## Zr6P2O (space group C2/m), beryllium interstitial defect
DFT-r2SCAN results
Be binding energy (one added atom): -1.05 eV
relaxation volume of one Be interstitial: 12.8 Å³
difference in total cell magnetic moment (with minus without one interstitial Be atom): 0.00 Bohr magnetons

## HfIrSi (space group Pnma)
DFT-r2SCAN results
elastic shear modulus: 124 GPa
modulus of elasticity: 314 GPa

## ordered Cd0.25Zn0.75S (space group I-42m)
DFT-HSE06 results
V/N: 21.2 Å^3/atom

## ordered GaTe0.5S2.5 (space group P1)
G0W0 with spin-orbit coupling results
computed band gap: 2.80 eV

## BeHg3Se4 (space group I-42m)
DFT-HSE06 results
computed band gap: 0.76 eV

## C4S6 (012) surface (space group P21/c)
r2SCAN+rVV10 results
E_surf: 0.22 J/m²

## BaSi2 (10-11) surface (space group P6/mmm)
DFT-r2SCAN results
E_surf: 0.41 J/m²

## Y8Si11N (space group Imm2), no spin
DFT-r2SCAN results
ρ: 4.37 g cm⁻³
cohesive energy: 5.16 eV/atom
N(EF): 0.355 per eV per atom

## Hg7Mg8GeO16 (space group C2/m)
B3LYP results
magnetic moment: 0.00 Bohr magnetons per atom

## Ga4NiY (010) surface (space group Cmcm), spin-paired calculation
DFT-r2SCAN results
WF: 4.28 eV

## HoNiBi (space group F-43m)
DFT-r2SCAN results
ρ: 10.92 g cm⁻³
ΔE vs. competing phases: -49 meV/atom

## Sn3AlZr5 (10-10) surface (space group P63/mcm)
DFT-r2SCAN results
E_surf: 1.42 J/m²